| Crystal | Symmetry | Method | Remark | E − E_WZ [meV/atom] |
|---|---|---|---|---|
| GaN | P-6m2 | DFT-r2SCAN | doubtful: it includes the strain energy of another functional's geometry | 1010 |
| layered hexagonal AlN | P63/mmc | MACE-MPA-0 (machine-learned potential) | - | 120.5 |